DFT results

- BaAu2SiSe3S (#1): r²SCAN+rVV10 Bader volume averaged over Ba sites 28.4 Å3, Bader volume averaged over Au sites 26.7 Å3, Bader volume averaged over Si sites 7.8 Å3, Bader volume averaged over Se sites 30.7 Å3, Bader volume averaged over S sites 27.9 Å3
- Rb3K2AtO6 (#12): r²SCAN Bader volume averaged over Rb sites 26.1 Å3, Bader volume averaged over K sites 19.5 Å3, Bader volume averaged over At sites 11.8 Å3, Bader volume averaged over O sites 16.9 Å3
- GeO2N (P2/m): r²SCAN+rVV10 Bader volume averaged over Ge sites 7.0 Å3, Bader volume averaged over O sites 14.0 Å3, Bader volume averaged over N sites 16.1 Å3
- Cu2CdSnSe2S2 (#5): r²SCAN Bader volume averaged over Cu sites 14.9 Å3, Bader volume averaged over Cd sites 20.8 Å3, Bader volume averaged over Sn sites 20.6 Å3, Bader volume averaged over Se sites 29.7 Å3, Bader volume averaged over S sites 25.9 Å3
- Sr3Zn2Ge2 (#12): r²SCAN Bader volume averaged over Sr sites 21.2 Å3, Bader volume averaged over Zn sites 26.2 Å3, Bader volume averaged over Ge sites 37.5 Å3
- RbNiVS3 (#11): r²SCAN Bader volume averaged over Rb sites 26.4 Å3, Bader volume averaged over Ni sites 11.4 Å3, Bader volume averaged over V sites 9.3 Å3, Bader volume averaged over S sites 25.7 Å3
- Nb2Mo2C3 (C2/m): r²SCAN Bader volume averaged over Nb sites 12.2 Å3, Bader volume averaged over Mo sites 14.5 Å3, Bader volume averaged over C sites 10.5 Å3
- Li3Ba2TaN4 (#15): r²SCAN Bader volume averaged over Li sites 3.4 Å3, Bader volume averaged over Ba sites 25.3 Å3, Bader volume averaged over Ta sites 12.1 Å3, Bader volume averaged over N sites 20.3 Å3
- RbAgBiF5 (#15): r²SCAN Bader volume averaged over Rb sites 27.1 Å3, Bader volume averaged over Ag sites 24.7 Å3, Bader volume averaged over Bi sites 17.8 Å3, Bader volume averaged over F sites 17.6 Å3
- CsNdZnTe3 (#63): r²SCAN+rVV10 Bader volume averaged over Cs sites 39.4 Å3, Bader volume averaged over Nd sites 20.9 Å3, Bader volume averaged over Zn sites 16.9 Å3, Bader volume averaged over Te sites 48.4 Å3
- SrAuSn (#187): r²SCAN Bader volume averaged over Sr sites 19.3 Å3, Bader volume averaged over Au sites 31.7 Å3, Bader volume averaged over Sn sites 30.8 Å3
- NaAgRhF6 (#102): r²SCAN Bader volume averaged over Na sites 8.2 Å3, Bader volume averaged over Ag sites 17.9 Å3, Bader volume averaged over Rh sites 11.1 Å3, Bader volume averaged over F sites 14.9 Å3
- Y2Rh3Si5 (#72): r²SCAN Bader volume averaged over Y sites 14.6 Å3, Bader volume averaged over Rh sites 20.1 Å3, Bader volume averaged over Si sites 14.7 Å3
- Mg8Zn3Ga2 (#65): r²SCAN Bader volume averaged over Mg sites 8.2 Å3, Bader volume averaged over Zn sites 35.8 Å3, Bader volume averaged over Ga sites 47.9 Å3
- Li2FeW2O8 (#2): r²SCAN+U Bader volume averaged over Li sites 3.0 Å3, Bader volume averaged over Fe sites 9.4 Å3, Bader volume averaged over W sites 8.9 Å3, Bader volume averaged over O sites 13.1 Å3
- Mn2CoInC (P4/mmm): r²SCAN Bader volume averaged over Mn sites 11.1 Å3, Bader volume averaged over Co sites 12.1 Å3, Bader volume averaged over In sites 19.3 Å3, Bader volume averaged over C sites 10.1 Å3
- Cs2PtSb2 (#63): r²SCAN+rVV10 Bader volume averaged over Cs sites 39.8 Å3, Bader volume averaged over Pt sites 27.5 Å3, Bader volume averaged over Sb sites 42.3 Å3
- YAgSe2 (#156): r²SCAN+rVV10 Bader volume averaged over Ag sites 23.2 Å3, Bader volume averaged over Y sites 15.2 Å3, Bader volume averaged over Se sites 32.7 Å3
- ZrNbMoIr (#216): r²SCAN Bader volume averaged over Zr sites 12.5 Å3, Bader volume averaged over Nb sites 14.1 Å3, Bader volume averaged over Mo sites 18.4 Å3, Bader volume averaged over Ir sites 23.2 Å3
- BaGd2S4 (#62): r²SCAN+rVV10 Bader volume averaged over Ba sites 25.8 Å3, Bader volume averaged over Gd sites 16.8 Å3, Bader volume averaged over S sites 30.6 Å3
- Nb3B3C (#63): r²SCAN Bader volume averaged over Nb sites 11.8 Å3, Bader volume averaged over B sites 8.8 Å3, Bader volume averaged over C sites 11.5 Å3
- Na2BiS3 (#2): r²SCAN Bader volume averaged over Na sites 9.9 Å3, Bader volume averaged over Bi sites 25.8 Å3, Bader volume averaged over S sites 33.2 Å3
- LiZrPtAl (#216): r²SCAN Bader volume averaged over Li sites 3.2 Å3, Bader volume averaged over Zr sites 14.6 Å3, Bader volume averaged over Pt sites 34.4 Å3, Bader volume averaged over Al sites 11.2 Å3
- TiTa2O6 (#136): r²SCAN+U Bader volume averaged over Ti sites 9.5 Å3, Bader volume averaged over Ta sites 9.1 Å3, Bader volume averaged over O sites 13.0 Å3
- Pd2Pt4Au (C2/m): r²SCAN Bader volume averaged over Pd sites 14.1 Å3, Bader volume averaged over Pt sites 15.9 Å3, Bader volume averaged over Au sites 16.2 Å3
- La4Y3Mg (#123): r²SCAN Bader volume averaged over La sites 36.3 Å3, Bader volume averaged over Y sites 35.0 Å3, Bader volume averaged over Mg sites 29.7 Å3
- Mg2In12Sn5 (C2/m): r²SCAN Bader volume averaged over Mg sites 8.3 Å3, Bader volume averaged over In sites 28.5 Å3, Bader volume averaged over Sn sites 30.9 Å3
- K(HF)(H2PO4) (#14): r²SCAN Bader volume averaged over K sites 19.9 Å3, Bader volume averaged over H sites 1.2 Å3, Bader volume averaged over P sites 2.9 Å3, Bader volume averaged over O sites 18.0 Å3, Bader volume averaged over F sites 18.6 Å3
- U3VSb5 (P63/mcm): r²SCAN Bader volume averaged over U sites 22.7 Å3, Bader volume averaged over V sites 12.9 Å3, Bader volume averaged over Sb sites 29.7 Å3
- huntite-type ytterbium aluminum borate: r²SCAN Bader volume averaged over Yb sites 12.4 Å3, Bader volume averaged over Al sites 3.2 Å3, Bader volume averaged over B sites 1.4 Å3, Bader volume averaged over O sites 12.6 Å3
- Y2PtCu3Ge4 (#115): r²SCAN Bader volume averaged over Y sites 15.7 Å3, Bader volume averaged over Pt sites 22.5 Å3, Bader volume averaged over Cu sites 14.6 Å3, Bader volume averaged over Ge sites 18.5 Å3
- In2Te2S (#109): r²SCAN+rVV10 Bader volume averaged over In sites 23.4 Å3, Bader volume averaged over Te sites 45.7 Å3, Bader volume averaged over S sites 42.6 Å3